DFT results

## amorphous InGaZnO4 (cooled at 270 K/ps), O atom (bonded to 1 In and 2 Ga at 1.86 to 2.22 Å), defect-free, quenched sample 4
HSE06 on r²SCAN geometries results
remark: such values missed their lab check; a learned potential made the glass
¹⁷O C_Q: 5.44 MHz